First-principles data

Task: estimate the TASK on r2SCAN geometries result for Zn2SnO4 (P4122) with Ge on 25% of the Sn sites (3.1×10²¹ cm⁻³) (periodic array of neutral dopants, at the undoped r2SCAN lattice, no spin-orbit coupling) (remark: not checked against measurements; other states lie between the host-like edges).
Answer: calculated energy gap between the highest occupied and lowest unoccupied bands of the doped cell on the k-point mesh 2.803 eV